| Formula | Case | Theory | Remark | ¹⁷O C_Q [MHz] |
|---|---|---|---|---|
| a-InGaZnO4 model prepared by cooling at 3 K/ps | O atom (bonded to 1 In and 2 Ga at 1.86 to 2.10 Å), pristine structure from quench run 7 | r2SCAN with semicore states | such values missed their lab check; a learned potential made the glass | 4.78 |